Simulation summary

| Formula | Symmetry | Method | Result |
|---|---|---|---|
| Ag2CdGeTe2Se2 | C2, monoclinic | hybrid DFT (HSE06) | calculated minimum vertical gap between the valence and conduction bands 0.80 eV |
| Ag2MgSiS4 | I-42m, tetragonal | DFT (r2SCAN) | V/N 22 Å³ per atom |